{"compound": "inverse Heusler Fe2CoGe", "system": "Sc at the Fe position (Sc_Fe) (next to 4 Fe and 4 Ge), 1 out of 16", "method": "GGA-PBEsol", "density of states within about 0.4 eV of the Fermi level [states/eV per atom]": 0.670, "spin polarisation near the Fermi level [%]": -21.69, "net spin moment of the cell [μB]": 39.82, "largest spin moment on one atom [μB]": 2.675}
{"compound": "Ti2TaNb8", "space_group": "C2/m", "system": "(001) surface, 12.3 Å thin film", "method": "r2SCAN+D3(BJ)-ATM", "work function [eV]": 3.68}
{"compound": "L12 Ni3Fe", "system": "Nb at the Fe position (Nb_Fe), 1 out of 8", "method": "r²SCAN", "substitution energy [eV]": 0.05}
{"compound": "ordered Sr0.5Ca0.5WO4", "space_group": "P2", "method": "HSE", "theoretical band gap [eV]": 4.76}
{"compound": "CuRuBr6", "space_group": "C2/m", "system": "sheet, 1 layer", "method": "HSE06+D3(BJ)", "theoretical band gap [eV]": 1.16}
{"compound": "Hf2CBi", "space_group": "P6_3/mmc", "system": "(11-20) surface, 8.5 Å thin film", "method": "SOGGA", "remark": "doubtful: it includes the strain energy of another functional's geometry", "surface energy [J/m2]": 1.96}
{"compound": "TaSn3S8", "space_group": "P-3m1", "system": "Se at the S position (Se_S) (site 4 of 4), 1 out of 24", "method": "r²SCAN", "remark": "doubtful: it includes the strain energy of another functional's geometry", "substitution energy [eV]": 0.24}
{"compound": "Rh", "space_group": "Fm-3m", "system": "neutral N interstitial, 27-atom cell", "method": "r²SCAN", "remark": "doubtful: the average over energy may be far from the value at the Fermi level itself, and can even change the other way", "density of states within about 0.4 eV of the Fermi level [states/eV per atom]": 1.363}
{"compound": "CaIrNiP2", "space_group": "I-4m2", "system": "(100) surface, 3.9 Å thin film", "method": "r2SCAN+rVV10", "theoretical band gap [eV]": 0.00}
{"compound": "YIr3", "space_group": "C2/m", "method": "vdW-DF-cx", "remark": "doubtful: it includes the strain energy of another functional's geometry", "energy of formation [eV/atom]": -0.57}
{"compound": "ZnAs2", "space_group": "Pna2_1", "method": "GGA-PBEsol", "energy of formation [eV/atom]": -0.10, "measured": "ZnAs2 (P21/c): formation enthalpy -0.11 eV/atom (298 K)"}
{"compound": "VCu3O6", "space_group": "Cmc2_1", "system": "(100) surface, 7.9 Å thin film", "method": "HSEsol", "largest spin moment on one atom [μB]": 0.762}
{"compound": "Nb2Ru3Ni3Al4", "space_group": "P1", "method": "optPBE-vdW", "density of states within about 0.4 eV of the Fermi level [states/eV per atom]": 0.561}
{"compound": "MoCoNi", "space_group": "P3m1", "method": "TM", "remark": "doubtful: it includes the strain energy of another functional's geometry", "energy of formation [eV/atom]": 0.25}
{"compound": "Mg2Pt4Pd2B", "system": "(101) thin film, approximately 9 Å thick, {111} in cubic notation", "method": "r²SCAN", "theoretical band gap [eV]": 0.00}
{"compound": "BaMgAsH", "space_group": "P3m1", "system": "(11-20) surface, 4.5 Å film", "method": "HSE", "distance between the film's outermost nuclei [Å]": 4.688, "shortest distance between two atoms [Å]": 1.841}
{"compound": "CsNaMgO2", "space_group": "C2/c", "system": "(110) surface, 10.0 Å thin film", "method": "r²SCAN", "theoretical smallest direct gap [eV]": 2.130}
{"compound": "ZnO", "space_group": "Pnma", "system": "(001) surface, 10.4 Å thin film", "method": "LDA", "ionization energy [eV]": 5.76, "measured": "ZnO (P63mc): ionisation energy 7.47 eV (valence band maximum relative to vacuum)"}
{"compound": "LaYAl2", "space_group": "P4/mmm", "system": "(110) surface, 15.5 Å thin film", "method": "HSE", "theoretical band gap [eV]": 0.00}
{"compound": "Ir4Co5", "system": "(110) thin film, thickness ≈ 11 Å, indexed as {100} in the underlying cubic cell, Ni substituted for the outermost Co", "method": "GGA-PBEsol", "work function [eV]": 5.25}
{"compound": "NbCo6Al5", "space_group": "Cmmm", "system": "(010) surface, 6.1 Å thin film", "method": "HSE", "remark": "doubtful", "net moment [μB/atom]": 0.47}
{"compound": "V2AlC MAX phase", "space_group": "P63/mmc", "system": "Hf substituting for V, 1 in 16", "method": "BLYP", "remark": "doubtful: it includes the strain energy of another functional's geometry", "substitution energy [eV]": 0.15}
{"compound": "OsBr4", "space_group": "Cmmm", "system": "Sb substituting for Os, 1 in 6", "method": "mBEEF", "remark": "doubtful: it includes the strain energy of another functional's geometry", "substitution energy [eV]": -2.01}
{"compound": "MgScPt", "space_group": "Pnma", "system": "neutral Pt vacancy (V_Pt), 24-atom cell, μi = μi(pure element)", "method": "rev-vdW-DF2", "remark": "doubtful: it includes the strain energy of another functional's geometry", "defect formation energy [eV]": 3.07}